{"compound": "wurtzite GaN", "system": "As-for-N substitution neighboring a Mn-for-Ga substitution, charge 0, spin 2, about C3v symmetry, nucleus: Ga with 4 N at 1.92 to 1.99 Å, 2.8 Å from the atom with the most spin, mean of 3 alike", "method": "HSE", "remark": "the isotropic part lacks core polarization", "Fermi contact term for ⁶⁹Ga [MHz]": 4.60, "anisotropic part (A∥ − a_iso)/2 of the ⁶⁹Ga hyperfine interaction [MHz]": 0.65}